Calculations on C6H7IO3 (space group P1) with rVV10 yield an enthalpy of formation of -0.26 eV per atom.

Calculations on IrCo5Ag2 (space group Amm2) with MACE-MPA-0 (machine-learned potential) yield an enthalpy of formation of 0.34 eV per atom.

With r2SCAN+SOC, we obtain for Lu2AsTe (space group P3m1) (remark: doubtful: it includes the strain energy of another functional's geometry) an enthalpy of formation of -1.55 eV per atom.

When Pd2Si (P-62m) is measured, the formation enthalpy is -240.2 kJ/mol, or -0.8297 eV/atom. With HSE06 hybrid DFT, we obtain for Pd2Si (space group P-62m) (remark: doubtful: it includes the strain energy of another functional's geometry) an enthalpy of formation of -0.87 eV per atom.

With OFR2, we obtain for Au6InSb (space group I4/mmm) an enthalpy of formation of -0.04 eV per atom.

With r2SCAN+D3(BJ), we obtain for Cr2S3Se (space group P3m1) an enthalpy of formation of -0.63 eV per atom.

With HSE06 hybrid DFT, we obtain for Ta5Nb4 (space group Fmmm) an enthalpy of formation of -0.01 eV per atom.

With optB88-vdW, we obtain for Cs2K2ZnBi2 (space group R-3m) an enthalpy of formation of -0.48 eV per atom.

With r2SCAN meta-GGA, we obtain for Ge7C (space group P-43m) an enthalpy of formation of 0.30 eV per atom.

With PET-OMat-S (machine-learned potential), we obtain for Sr2NiPdSe4 (space group C2/m) an enthalpy of formation of -1.06 eV per atom.

With DFT-LDA, we obtain for C2H6Cl5SeTa (space group Cmc21) (remark: doubtful: it includes the strain energy of another functional's geometry) an enthalpy of formation of -0.73 eV per atom.

With DFT (PBEsol), we obtain for MgPt4Ni2Pd2 (space group Imm2) an enthalpy of formation of -0.20 eV per atom.

Calculations on CaAu4Sn (space group F-43m) with revTPSS yield an enthalpy of formation of -0.41 eV per atom.

With DFT (PBEsol), we obtain for LuBiAl2O6 (space group P4/mmm) an enthalpy of formation of -2.63 eV per atom.

With PET-OMat-S (machine-learned potential), we obtain for La5As4Sb (space group Immm) an enthalpy of formation of -1.49 eV per atom.

In the lab, VO (NaCl type, Fm-3m) shows a formation enthalpy of -431 kJ/mol. With HSE06 hybrid DFT, we obtain for vanadium monoxide (space group P63mc) an enthalpy of formation of -1.62 eV per atom.

With HSE06 hybrid DFT, we obtain for Ni12AlSi3 (space group P4/mmm) an enthalpy of formation of -0.39 eV per atom.

Calculations on EuSrTi2O6 (space group I-42m) with DFT (PBEsol) yield an enthalpy of formation of -3.31 eV per atom.

With HSE06 hybrid DFT, we obtain for MgBeHg4S6 (space group Cm) an enthalpy of formation of -0.57 eV per atom.

Calculations on HgZn4Te5 (space group R3m) with PET-MAD-S 1.6 (machine-learned potential) yield an enthalpy of formation of -0.51 eV per atom.

Calculations on CoPt3 (space group Cmmm) with optPBE-vdW (remark: doubtful: it includes the strain energy of another functional's geometry) yield an enthalpy of formation of 0.00 eV per atom.

With SevenNet-0 (machine-learned potential), we obtain for SrInAgSSe2 (space group Cmcm) an enthalpy of formation of -0.89 eV per atom.

When AlSb (F-43m) is measured, the formation enthalpy is -50.2 kJ/mol. Calculations on aluminum antimonide (space group Cmcm) with PET-OMat-S (machine-learned potential) yield an enthalpy of formation of 0.03 eV per atom.

Calculations on AcInOTe2 (space group P4/nmm) with r2SCAN meta-GGA yield an enthalpy of formation of -1.81 eV per atom.